Calculated properties

formula & space group & case & method & remark & result \\
\hline
Ag2CdPbS3Te & Cm & - & PBEsol & - & N(E) within ~0.2 eV of EF 0.260 states/eV per atom; Voigt–Reuss–Hill shear modulus 12.49 GPa; isotropic Young's modulus in the Voigt–Reuss–Hill (VRH) scheme 34.71 GPa; Poisson's ratio (Voigt–Reuss–Hill average) 0.389; polycrystalline longitudinal sound velocity 3.399 km s⁻¹; aggregate shear-wave velocity VS 1.449 km s⁻¹ \\
CB₄Cl₆O & R3m & +1.5% shear strain between [0001] and [11-20] & r2SCAN & doubtful: the result may have an error that comes from the set-up or the analysis & conduction-band effective mass 2.80 m_0 \\
Ti₂CoSb & P2₁/m & on the lattice of Zr2CoSb & PET-OMat-S (machine-learned potential) & - & bulk elastic modulus 49 GPa \\
VFeCoPt & Pmmm & - & PBEsol & doubtful & bulk elastic modulus 232 GPa \\